First-principles data

CsMgTlTe2 (C2/m, #12)
functional: r2SCAN meta-GGA
average distance d_avg from Tl to the 3 nearest atoms: 3.198 Å